Simulation summary

## the reaction Si2Cl6* → 2 SiCl3* on Si-terminated PtSi(011) (axes b < a < c) precovered with 3.8 CH3 per nm², 1.58 nm² cell
harmonic transition-state theory on rev-vdW-DF2 results
remark: this method missed its lab check on clean surfaces' barriers; the path may rise further; only an estimate, as no saddle converged; may be too fast, as any rise to the separated fragments isn't counted; further bonds break past the saddle
log10 of the forward rate constant in s⁻¹ (200 °C): 6.6
log10 of the forward rate constant in s⁻¹ (300 °C): 7.5
log10 of the forward rate constant in s⁻¹ (400 °C): 8.1
log10 of the reaction probability per collision from the gas (300 °C, if the layer doesn't block it): -4.7

## ZrSiO4 (I41/amd), La on Zr's site next to N on O's site, charge +1, spin 1/2, about C1 symmetry, nucleus: Si with 3 O at 1.59 to 1.60 Å and 1 N at 1.81 Å, 1.81 Å from the atom with the most spin
HSE results
remark: a lower, rearranged state exists; the isotropic part lacks core polarization
principal ²⁹Si hyperfine value (smallest in size): 1.40 MHz
principal ²⁹Si hyperfine value (middle in size): 9.98 MHz
principal ²⁹Si hyperfine value (largest in size): 10.3 MHz

## GaAl7N8 (Cm), Mn interstitial defect, ordered phase of the alloy
HSE results
distance from the Mn atom to its nearest neighbour, N (charge +4): 1.82 Å
distance from the Mn atom to its nearest neighbour, N (charge +3): 1.97 Å
distance from the Mn atom to its nearest neighbour, N (charge +2): 2.00 Å
distance from the Mn atom to its nearest neighbour, N (charge +1): 2.12 Å
distance from the Mn atom to its nearest neighbour, N (charge 0): 1.88 Å
distance from the Mn atom to its nearest neighbour, N (charge -1): 1.88 Å

## Ru2Al3 (I4/mmm), free-standing wire, 1.34 nm across and running along [100],, 32 atoms per unit cell, composition Al19Ru13
PBEsol on rescaled r2SCAN geometries results
remark: this method missed its lab check on elements' work functions
work function: 4.34 eV

## interstitial H in amorphous In-Ga-Zn oxide (In:Ga:Zn = 5:1:3), Fermi level at the conduction band minimum, against ½H2
DD-PBE0 results
remark: a learned potential made the glass; the activation energy is too high, to judge by measurements
standard deviation over samples of the lowest formation energy plus long-range migration barrier (charge +1): 0.07 eV

## layered hexagonal (held flat) AlN with Zn on 8.33% of the cation sites and Hf on 8.33% of the cation sites, clamped to the wurtzite phase's (0001) plane at -2% biaxial strain, one quasi-random Al40Zn4Hf4N48 cell
r2SCAN+rVV10 results
effective coordination number of N: 3.2
mean bond length of N: 1.805 Å

## Zr-O bond breaking by H2O2(aq), without O-O scission, in ZrO2 modeled as a ZrF3-OZr(OH)3 cluster, 3 additional explicit waters, etchant concentration 1 mol/L, via initial coordination of the entering group to the metal
PBE0-D3(BJ)/SMD//B3LYP-D4 results
remark: this method missed its lab check; the change with temperature is unreliable; the metal has fewer neighbors than in many solids, so may react far more easily than its film; the metal may hold too few waters; ωB97M-V's barriers on metals are below measured ones; forms with a further bridge, which can be much lower, were left out
log10 of the Eyring rate per bond in s⁻¹ (80 °C, 1 mol/L of etchant): 5.9

## near-interface V_Ge in a SiO2/Si0.75Ge0.25(110) stack (Si0.75Ge0.25 strained to the Si lattice), 2.8 Å into the Si0.75Ge0.25 from interface 1, at a site bonded to 4 Si, Fermi level at the VBM of Si0.75Ge0.25, against Ge
HSE results
remark: one site in one model; the defect moves or rebonds away from this site; its rebonding leaves an atom further out short of a bond; not converged with the cell's size; not checked against measurements
formation energy (charge -3): 5.95 eV

## MoSi2 (I4/mmm), Fe migration by the vacancy mechanism, on Mo's site, paired with a vacancy of Mo
r²SCAN results
remark: not checked against measurements; may not be converged with the cell's size
solute-vacancy binding energy (positive if they attract): 0.11 eV

## Ti2CN (I41/amd), Be dopant on a Ti site, ordered phase of the alloy
RPBE on r2SCAN geometries results
remark: not checked against measurements
solution energy (against bulk Be and bulk Ti): 3.43 eV

## interfacial In dangling bond backed by two P and one O, with F added, in Al2O3 on In-terminated InP(001), distance into InP from interface 1: 0.4 Å (upper cation-terminated (001) face of InP, Al2O3 overlayer)
r²SCAN results
remark: one site in one model; includes a wider rearrangement of the stack; the site was built around H, so may be tight; a lower structure may be missing; the passivant also bonds to other atoms; not checked against measurements
passivation reaction energy (negative if exothermic) exchanging atoms with F2 molecules (Fermi level at mid-gap of InP): -3.97 eV
passivation reaction energy (negative if exothermic) from HF, releasing 1/2 H2 (Fermi level at mid-gap of InP): -1.15 eV

## gaseous IrO2Br2, name: dibromodioxoiridium
G0W0@ωB97X-D3(BJ)//ωB97X-D3(BJ) results
remark: not checked against measurements
binding energy of occupied level 1 (counted from the highest, with levels of like energy grouped): 9.7 eV
binding energy of occupied level 2 (counted from the highest, with levels of like energy grouped): 10.1 eV
binding energy of occupied level 3 (counted from the highest, with levels of like energy grouped): 11.0 eV
binding energy of occupied level 4 (counted from the highest, with levels of like energy grouped): 11.0 eV
binding energy of occupied level 5 (counted from the highest, with levels of like energy grouped): 11.3 eV
binding energy of occupied level 6 (counted from the highest, with levels of like energy grouped): 11.5 eV